{"formula": "HfTi3O8", "sg": "R-3m", "xc": "r²SCAN", "volume [A^3/atom]": 10}